DFT-LDA predicts that the (110) surface of MoPt [Pmma] (7.0 Å film) (remark: doubtful: it includes the strain energy of another functional's geometry) has a surface energy γ of 3.27 J/m^2.
SevenNet-l3i5 (machine-learned potential) gives the (0 0 1) surface plane of orthorhombic Al6CuRh5 [Immm, No. 71] (12.8 Å thick film) a surface energy γ of 1.49 J/m^2.
PBEsol+D3(BJ) gives the (11-20) surface plane of trigonal GaBAs2 [P3m1, No. 156] (3.7 Å thick film) (remark: doubtful: it includes the strain energy of another functional's geometry) a surface energy γ of 0.77 J/m^2.
N12 predicts that the (0 0 1) surface plane of tetragonal PtCo2 [I41/amd, No. 141] (5.5 Å thick film) (remark: doubtful: it includes the strain energy of another functional's geometry) has a surface energy γ of 2.20 J/m^2.
PBEsol+SOC predicts that the (100) surface of FeRh2Pt [I-4m2] (3.8 Å film) (remark: doubtful: it includes the strain energy of another functional's geometry) has a surface energy γ of 2.58 J/m^2.
DFT-LDA gives the (1 1 0) surface plane of orthorhombic La4SbSe2S [Imma, No. 74] (9.1 Å thick film) (remark: doubtful: it includes the strain energy of another functional's geometry) a surface energy γ of 0.63 J/m^2.
GGA-PBEsol predicts that the (1 1 0) surface plane of tetragonal ZnPdBaSb2 [P4/nmm, No. 129] (4.8 Å thick film) has a surface energy γ of 0.71 J/m^2.
r²SCAN gives the (0 1 0) surface plane of monoclinic Bi2Rh2Sr [P21/m, No. 11] (4.7 Å thick film) a surface energy γ of 0.55 J/m^2.
HSE03 gives the (1 1 0) surface plane of tetragonal Ir2Y3Mg [P4/mmm, No. 123] (9.8 Å thick film) (remark: doubtful: it includes the strain energy of another functional's geometry) a surface energy γ of 1.12 J/m^2.
optB88-vdW predicts that the (0 0 1) surface plane of monoclinic ZnNi8Ir2 [C2/m, No. 12] (10.9 Å thick film) (remark: doubtful: it includes the strain energy of another functional's geometry) has a surface energy γ of 3.07 J/m^2.
HSE predicts that the (0 1 0) surface plane of monoclinic ordered Mg0.75Zn0.25O [Cm, No. 8] (4.9 Å thick film) has a surface energy γ of 1.37 J/m^2.
GGA-PBEsol gives the (1 1 0) surface plane of orthorhombic Ga3Ru2Ca [Cmcm, No. 63] (6.0 Å thick film) a surface energy γ of 1.48 J/m^2.
r²SCAN predicts that the (1 1 0) surface plane of monoclinic HgRbF2Br [P21/m, No. 11] (11.7 Å thick film) has a surface energy γ of 0.13 J/m^2.
r²SCAN predicts that the (0 1 0) surface plane of orthorhombic Zn2Ir3Fe [Cmmm, No. 65] (12.7 Å thick film) has a surface energy γ of 2.38 J/m^2.
BEEF-vdW gives the (100) surface of Ti4Nb4Zn [I4/mmm] (9.4 Å film) (remark: doubtful: it includes the strain energy of another functional's geometry) a surface energy γ of 2.16 J/m^2.
HSE predicts that the (110) surface of FeCoSb4 [P2/m] (11.2 Å film) (remark: doubtful: it includes the strain energy of another functional's geometry) has a surface energy γ of 0.72 J/m^2.
r²SCAN predicts that the (1 0 0) surface plane of tetragonal Ga3NP2 [I-4m2, No. 119] (5.5 Å thick film) has a surface energy γ of 1.01 J/m^2.
r2SCAN+rVV10 predicts that the (0 0 1) surface plane of tetragonal FeTi2 [I4/mmm, No. 139] (9.4 Å thick film) (remark: doubtful) has a surface energy γ of 1.92 J/m^2.
PET-MAD-S 1.6 (machine-learned potential) gives the (0 1 0) surface plane of monoclinic Si2CGe [Cm, No. 8] (6.6 Å thick film) a surface energy γ of 1.31 J/m^2.
r²SCAN predicts that the (1 1 0) surface plane of tetragonal RuCr2V3 [P4/mmm, No. 123] (6.2 Å thick film) has a surface energy γ of 3.33 J/m^2.
HSEsol gives the (100) surface of CaCo2Si2 [I4/mmm] (11.5 Å film) (remark: doubtful: it includes the strain energy of another functional's geometry) a surface energy γ of 2.21 J/m^2.
PBEsol+SOC predicts that the (10-11) surface of MnSn [P6/mmm] (4.2 Å film) (remark: doubtful: it includes the strain energy of another functional's geometry) has a surface energy γ of 1.53 J/m^2.
WC gives the (110) surface of zinc-blende InP [F-43m] (10.4 Å film) (remark: doubtful: it includes the strain energy of another functional's geometry) a surface energy γ of 0.72 J/m^2. Measurements on it find a surface energy of 0.86 J/m² (single crystal, (110) face, indentation bend fracture).
HSE12s predicts that the (11-20) surface plane of rhombohedral Ru4WTi3 [R-3m, No. 166] (6.5 Å thick film) (remark: doubtful: it includes the strain energy of another functional's geometry) has a surface energy γ of 2.73 J/m^2.